First-principles data

bare 4H-SiC(11-20), recoil ejection of Si from the surface, kick along the outward normal to the Si atom, which has 3 Si-C bonds to the surface and lies 0.23 Å below the highest atom, 1.07 nm² cell at 0 K, one trajectory after a recoil of 14.0 eV by r2SCAN molecular dynamics -> site-projected magnetic moment of the Si (atomic spheres) at 54.75 fs 0.44 Bohr magnetons, site-projected magnetic moment of the Si (atomic spheres) at 69.74 fs 0.50 Bohr magnetons, site-projected magnetic moment of the Si (atomic spheres) at 90.53 fs 0.54 Bohr magnetons